Computed values

When Nb$_2$PtBe$_2$ (P4/mbm, #127) is calculated with DFT-r2SCAN, the resistivity times mean free path along worst axis is 25.9 ×10⁻¹⁶ Ω m².